Calculated properties

r²SCAN molecular dynamics run on NH2- and NH-terminated a-Si3N4 (rearranged structure), one impact of a neutral 35 eV Ar atom, incident along the normal, aimed at a point 0.1 Å from the highest Si atom, on a line that passes 0.60 Å from H 0.7 Å above the top and 0.66 Å from N at the top, slab at 0 K (remark: the total energy wasn't well conserved; one trajectory, not a mean; a learned potential made the glass) finished: kinetic energy of the atoms that stay (at the run's end, after 287 fs) = 9.38 eV, gain in potential energy (at the run's end, after 287 fs) = 15.16 eV, energy carried off by the damping that stands for the surrounding solid (at the run's end, after 287 fs) = 10.65 eV